Computed values

Al8SbAs7 in F-43m, #216, arsenic-site bismuth, ordered compound, not a random alloy, Wyckoff site 4b, 4 × Al at d_avg = 2.48 Å; hybrid DFT (HSE06); only stable charge state q: 0.00 e